DFT results

## 4H-SiC (P63mc), substitutional Ir impurity at the Si site, 4H polytype, Si(h) site, q = +1, no phonon-carrier scattering, defect concentration 1×10²⁰ cm⁻³, directionally averaged
HSE06 (partly with r2SCAN force constants) + T-matrix and Boltzmann transport results
remark: the same calculation in r2SCAN missed its lab check on dopants that give free carriers; the defect's scattering is probably a little low; from a small supercell, whose images affect the defect strongly
κL reduction at 300 K: 69 %
increase in thermal resistivity at 300 K: 4.8 m K/kW